{"compound": "monoclinic Zr5C2N3", "space_group": "C2/m, #12", "system": "under uniaxial strain of +0.75% in the [100] direction", "method": "r2SCAN+rVV10", "average DOS within approximately ±0.2 eV of the Fermi level [states/eV per atom]": 0.268}
{"compound": "ZrNiCu", "space_group": "P-62m", "system": "+0.75% uniaxial strain along [1-100]", "method": "DFT (LDA)", "average DOS within approximately ±0.2 eV of the Fermi level [states/eV per atom]": 0.735}